Computed values

With DFT (PBE), we obtain for Si substituting for Al (next to 1 As and 3 Sb) in Al2Ga2AsPSb2 (Pm) (12.5% Si) a lattice constant a of 7.264 Å, a lattice constant b of 4.191 Å, a lattice constant c of 7.259 Å, a mean distance from the doped site to its 4 nearest neighbours of 2.540 Å and a change in volume per atom of 0.029 %. Calculations on SnTe₈Ti₂Zr (P2/m) with PBE+D3(BJ) yield a lattice constant a of 6.378 Å, a lattice constant b of 7.802 Å, a lattice constant c of 6.774 Å, a density of 6.535 g/cm³, a mean distance to the nearest neighbour of 2.796 Å and a β of the conventional cell of 90.46 °. With r²SCAN+rVV10, we obtain for As substituting for Te (site 3 of 7) in Mo4SeTe7 (P3m1) (1 in 21) a lattice constant a of 3.513 Å, a lattice constant c of 27.75 Å, a mean distance from the doped site to its 3 nearest neighbours of 2.523 Å and a change in volume per atom of -1.501 %. With DFT (r2SCAN), we obtain for Bi substituting for Sb in rhombohedral Sb (R-3m) (1 in 32) a lattice constant a of 4.350 Å, a lattice constant c of 11.60 Å, a mean distance from the doped site to its 6 nearest neighbours of 3.224 Å and a change in volume per atom of 0.641 %.